Simulation summary

Calculations on PtTiSSe3 in P3m1 with optB88-vdW yield a near-Fermi-level density of states (DOS, window half-width ≈ 0.2 eV) of 0.292 states/eV per atom.

Calculations on GeTe2 in P63mc with hybrid DFT (HSE06) (remark: doubtful) yield a near-Fermi-level density of states (DOS, window half-width ≈ 0.2 eV) of 0.504 states/eV per atom.

With TM, we obtain for Pb3Si2 in R-3m a near-Fermi-level density of states (DOS, window half-width ≈ 0.2 eV) of 0.165 states/eV per atom.

Calculations on Pd in Fm-3m (+1.6% biaxial strain in the (110) plane, other dimensions held) with mBEEF yield a near-Fermi-level density of states (DOS, window half-width ≈ 0.2 eV) of 2.109 states/eV per atom, a mean Fermi velocity ⟨vF⟩ of 2.923 10⁵ m/s, a Drude plasma energy ħω_p averaged over directions of 7.221 eV, an orientation-averaged ρλ product of 4.667 10⁻¹⁶ Ω m², a strain-induced change in total energy of 8.543 meV/atom and an average in-plane stress (σxx + σyy)/2 (tensile > 0) of 5.451 GPa. When unstrained Pd (Fm-3m) is measured, the plasma energy is 6.5 eV (crystalline, Drude fit).

With DFT-PBEsol, we obtain for Zn2Pd3Nb in P4/mmm a near-Fermi-level density of states (DOS, window half-width ≈ 0.2 eV) of 0.394 states/eV per atom, an isotropic shear modulus μ (Hill approximation) of 72.88 GPa, an isotropic Young's modulus in the Voigt–Reuss–Hill (VRH) scheme of 193.0 GPa, an elastic constant C11 of 296.5 GPa, an elastic constant C12 of 100.1 GPa and an elastic constant C13 of 157.9 GPa.

Calculations on Ta3Ni in Pm-3n (on the lattice of V3Ni) with DFT (LDA) yield a near-Fermi-level density of states (DOS, window half-width ≈ 0.2 eV) of 0.739 states/eV per atom and a maximum atom-resolved spin moment of 0.000 μ_B.

Calculations on WPd3 in I4/mmm (-1% uniaxial strain along [110]) with SCAN yield a near-Fermi-level density of states (DOS, window half-width ≈ 0.2 eV) of 0.571 states/eV per atom and a mean Fermi velocity ⟨vF⟩ of 4.464 10⁵ m/s.

Calculations on AlZnCu4 in C2/m (+1.5% biaxial strain in (100), no Poisson relaxation) with DFT (LDA) yield a near-Fermi-level density of states (DOS, window half-width ≈ 0.2 eV) of 0.272 states/eV per atom.